First-principles data

crystal	case	theory	remark	result
free-standing HfO2 slab (parent phase: monoclinic P21/c, orientation: (-111), cation layers: 5)	1 O_ads (peroxide)/44 Å² on each face	r2SCAN+rVV10	not checked against measurements	mean bond length of peroxide O bound to 2 cations (at the surface) 2.23 Å; mean Bader charge of peroxide O bound to 2 cations (at the surface) -0.62 e; mean bond length of peroxide O bound to 3 cations (at the surface) 2.23 Å; mean Bader charge of peroxide O bound to 3 cations (at the surface) -0.79 e
isolated slab with 5 metal-atom layers built from bulk P42/nmc Hf0.5Zr0.5O2 in the (101) orientation	indexed using lattice parameters 3.6, 3.6 and 5.2 Å, Hf planes alternating with Zr planes, 1 additional peroxidic O per 45 Å² on each of the two surfaces	r2SCAN+rVV10	not checked against measurements	mean bond length of peroxide O bound to 2 cations (at the surface) 2.25 Å; mean Bader charge of peroxide O bound to 2 cations (at the surface) -0.74 e